{"compound": "InNi₂Sc₂", "space_group": "#127", "system": "(100) slab, 7.1 Å film", "method": "GGA-PBEsol", "surface energy [J/m2]": 1.66}
{"compound": "Bi₂O₂Se", "space_group": "#139", "system": "(101) slab, 3.7 Å film", "method": "MACE-MPA-0+D3(BJ) (machine-learned potential)", "surface energy [J/m2]": 0.62}
{"compound": "Mo₃WS₇Te", "space_group": "#156", "system": "Sb dopant on a Mo site (Sb_Mo) (site 3 of 3), 1 in 9", "method": "PBE+D3(BJ)", "substitution energy [eV]": 4.25}
{"compound": "AlCuAg₂", "space_group": "#8", "method": "PET-OMat-S (machine-learned potential)", "remark": "without LO-TO splitting", "top optical phonon [cm-1]": 264}
{"compound": "PdPtFe₂", "space_group": "#47", "system": "(110) slab, 4.3 Å film", "method": "GGA-PBE", "net moment [μB/atom]": 1.72}
{"compound": "Cs₂GeCl₆", "space_group": "#225", "system": "(111) slab, 11.8 Å film", "method": "revPBE", "ionization energy [eV]": 6.50}
{"compound": "WSSe", "space_group": "Pm", "method": "r²SCAN", "remark": "doubtful: it includes the strain energy of another functional's geometry", "energy of formation [eV/atom]": -0.75}
{"compound": "NiFeB₂", "space_group": "#31", "system": "(010) slab, 5.1 Å film", "method": "GGA-PBEsol", "remark": "doubtful", "surface energy [J/m2]": 2.80}
{"compound": "Sc3In2N5", "space_group": "C2/m", "method": "GGA-PBEsol", "volume [Å³/atom]": 11.7}
{"compound": "W₂NbCN₂", "space_group": "#187", "system": "Ta dopant on a W site (Ta_W), under -2.4% of biaxial strain in the (0001) plane (on the ordered crystal's own axes), 1 in 8", "method": "DFT-LDA", "remark": "doubtful: it includes the strain energy of another functional's geometry", "substitution energy [eV]": -1.60}
{"compound": "TaTe₄", "space_group": "#124", "method": "DFT-LDA", "highest zone-centre vibration of the computed cell [cm⁻¹]": 186.1}
{"compound": "Ni", "system": "(111) slab, 10.0 Å film", "method": "MACE-MPA-0 (machine-learned potential)", "surface energy [J/m2]": 2.61, "measured": "Ni (Fm-3m): mean surface energy 2.28 J/m² (crystal-vapor)"}